Calculated properties

[LDA] Pt₄GeSi [No. 187], at 2.5 GPa: density of states N(E) averaged over approximately EF ± 0.2 eV = 0.467 states/eV per atom
[GLLB-SC] AsNbO₄ [No. 33], +2.4% uniaxial strain along [001]: conduction-band effective mass = 2.29 m0